Simulation summary

We ran r2SCAN+rVV10 on KSc2Te3 (No. 164) and found that its ΔE_f is -1.43 eV/atom.